First-principles data

r²SCAN run on SbBO4 (I41/amd) finished: average Sb vibrational frequency ω_av = 231 1/cm, average B vibrational frequency ω_av = 785 1/cm, average O vibrational frequency ω_av = 548 1/cm
r²SCAN run on Cu6GeNbS8 (P63mc) finished: average Cu vibrational frequency ω_av = 130 1/cm, average Ge vibrational frequency ω_av = 190 1/cm, average Nb vibrational frequency ω_av = 233 1/cm, average S vibrational frequency ω_av = 269 1/cm
r²SCAN run on LiN3 (C2/m) finished: average Li vibrational frequency ω_av = 284 1/cm, average N vibrational frequency ω_av = 644 1/cm
r2SCAN+rVV10 run on monoclinic europium diiodide finished: average Eu vibrational frequency ω_av = 75 1/cm, average I vibrational frequency ω_av = 73 1/cm
r2SCAN+rVV10 run on mercury(II) orthoborate (R-3c) finished: average Hg vibrational frequency ω_av = 94 1/cm, average B vibrational frequency ω_av = 889 1/cm, average O vibrational frequency ω_av = 495 1/cm
r²SCAN run on ordered ZnSnAs0.5P1.5 (C2) finished: average Zn vibrational frequency ω_av = 148 1/cm, average Sn vibrational frequency ω_av = 138 1/cm, average As vibrational frequency ω_av = 179 1/cm, average P vibrational frequency ω_av = 293 1/cm
r2SCAN+U run on WO2F (C2/c) finished: average W vibrational frequency ω_av = 199 1/cm, average O vibrational frequency ω_av = 447 1/cm, average F vibrational frequency ω_av = 307 1/cm
r²SCAN run on NiCu (P63/mmc) finished: average Ni vibrational frequency ω_av = 197 1/cm, average Cu vibrational frequency ω_av = 191 1/cm
r²SCAN run on InVO4 (Pnc2) finished: average In vibrational frequency ω_av = 167 1/cm, average V vibrational frequency ω_av = 371 1/cm, average O vibrational frequency ω_av = 446 1/cm
r2SCAN+rVV10 run on Cu2HgSiTe2Se2 (Fmm2) finished: average Cu vibrational frequency ω_av = 121 1/cm, average Hg vibrational frequency ω_av = 58 1/cm, average Si vibrational frequency ω_av = 328 1/cm, average Te vibrational frequency ω_av = 122 1/cm, average Se vibrational frequency ω_av = 150 1/cm
r2SCAN+U run on 2H-CuFeO2 (P63/mmc) finished: average Cu vibrational frequency ω_av = 158 1/cm, average Fe vibrational frequency ω_av = 237 1/cm, average O vibrational frequency ω_av = 457 1/cm
r²SCAN run on Ba(NH3)(BH4)2 (Pnma) finished: average Ba vibrational frequency ω_av = 79 1/cm, average B vibrational frequency ω_av = 563 1/cm, average N vibrational frequency ω_av = 488 1/cm, average H vibrational frequency ω_av = 1392 1/cm
r²SCAN run on Cs2CdV2O6Cl2 (Cm) finished: average Cs vibrational frequency ω_av = 55 1/cm, average Cd vibrational frequency ω_av = 103 1/cm, average V vibrational frequency ω_av = 407 1/cm, average O vibrational frequency ω_av = 419 1/cm, average Cl vibrational frequency ω_av = 125 1/cm
r2SCAN+U run on Mg6FeO8 (Fm-3m) finished: average Mg vibrational frequency ω_av = 345 1/cm, average Fe vibrational frequency ω_av = 368 1/cm, average O vibrational frequency ω_av = 463 1/cm
r2SCAN+rVV10 run on C10H16N2O8 (P-1) finished: average C vibrational frequency ω_av = 874 1/cm, average H vibrational frequency ω_av = 1708 1/cm, average O vibrational frequency ω_av = 489 1/cm, average N vibrational frequency ω_av = 719 1/cm
r²SCAN run on Mg7Si2O8(OH)6 (P63) finished: average Mg vibrational frequency ω_av = 330 1/cm, average H vibrational frequency ω_av = 1711 1/cm, average Si vibrational frequency ω_av = 586 1/cm, average O vibrational frequency ω_av = 472 1/cm
r2SCAN+rVV10 run on Rb2Th2S5 (Cmce) finished: average Rb vibrational frequency ω_av = 82 1/cm, average Th vibrational frequency ω_av = 95 1/cm, average S vibrational frequency ω_av = 214 1/cm
r2SCAN+rVV10 run on Tm(OH)2Cl (Pnma) finished: average Tm vibrational frequency ω_av = 131 1/cm, average O vibrational frequency ω_av = 446 1/cm, average H vibrational frequency ω_av = 1649 1/cm, average Cl vibrational frequency ω_av = 173 1/cm
r²SCAN run on Sr2Sn(OH)8 (P21/c) finished: average Sr vibrational frequency ω_av = 130 1/cm, average Sn vibrational frequency ω_av = 199 1/cm, average O vibrational frequency ω_av = 384 1/cm, average H vibrational frequency ω_av = 1651 1/cm
r2SCAN+rVV10 run on GaAsSeS3 (P1) finished: average Ga vibrational frequency ω_av = 177 1/cm, average As vibrational frequency ω_av = 220 1/cm, average Se vibrational frequency ω_av = 141 1/cm, average S vibrational frequency ω_av = 242 1/cm
r²SCAN run on Y5Ni2Bi (I4/mcm) finished: average Y vibrational frequency ω_av = 111 1/cm, average Ni vibrational frequency ω_av = 120 1/cm, average Bi vibrational frequency ω_av = 77 1/cm
r²SCAN run on ordered Rb0.25Na0.75Li3SiO4 (I4/m) finished: average Rb vibrational frequency ω_av = 99 1/cm, average Na vibrational frequency ω_av = 173 1/cm, average Li vibrational frequency ω_av = 436 1/cm, average Si vibrational frequency ω_av = 588 1/cm, average O vibrational frequency ω_av = 461 1/cm
r2SCAN+rVV10 run on PbBi2Po2S2 (R-3m) finished: average Pb vibrational frequency ω_av = 58 1/cm, average Bi vibrational frequency ω_av = 72 1/cm, average Po vibrational frequency ω_av = 75 1/cm, average S vibrational frequency ω_av = 159 1/cm
r²SCAN run on TlBSe3 (Cc) finished: average Tl vibrational frequency ω_av = 34 1/cm, average B vibrational frequency ω_av = 567 1/cm, average Se vibrational frequency ω_av = 148 1/cm
r²SCAN run on Ca2RuH6 (Fm-3m) finished: average Ca vibrational frequency ω_av = 187 1/cm, average Ru vibrational frequency ω_av = 190 1/cm, average H vibrational frequency ω_av = 1073 1/cm
r²SCAN run on Al2IrO6 (P42/mnm) finished: arithmetic mean of the phonon frequencies = 458 1/cm, Debye temperature from the mean lattice vibrational frequency = 879 K, largest phonon band gap = 55 1/cm, zero-point energy (ZPE) = 85.2 meV per atom, heat capacity per unit mass at constant volume and 298 K = 0.439 J g⁻¹ K⁻¹
r²SCAN run on SbO2F (C2/c) finished: average Sb vibrational frequency ω_av = 238 1/cm, average O vibrational frequency ω_av = 467 1/cm, average F vibrational frequency ω_av = 299 1/cm
r²SCAN run on BaSc3(BO3)4 (R32) finished: arithmetic mean of the phonon frequencies = 488 1/cm, Debye temperature from the mean lattice vibrational frequency = 937 K, largest phonon band gap = 176 1/cm, zero-point energy (ZPE) = 90.8 meV per atom, heat capacity per unit mass at constant volume and 298 K = 0.652 J g⁻¹ K⁻¹
r²SCAN run on Ga2GeO4F2 (Pnma) finished: average Ga vibrational frequency ω_av = 249 1/cm, average Ge vibrational frequency ω_av = 308 1/cm, average O vibrational frequency ω_av = 510 1/cm, average F vibrational frequency ω_av = 325 1/cm
r2SCAN+rVV10 run on AgPb2Br5 (C2/c) finished: average Ag vibrational frequency ω_av = 65 1/cm, average Pb vibrational frequency ω_av = 51 1/cm, average Br vibrational frequency ω_av = 93 1/cm
r²SCAN run on ordered Ba0.2Sr0.8O (C2/m) finished: average Ba vibrational frequency ω_av = 105 1/cm, average Sr vibrational frequency ω_av = 140 1/cm, average O vibrational frequency ω_av = 284 1/cm
r2SCAN+U+rVV10 run on tungsten tetrachloride (P-1) finished: average W vibrational frequency ω_av = 129 1/cm, average Cl vibrational frequency ω_av = 202 1/cm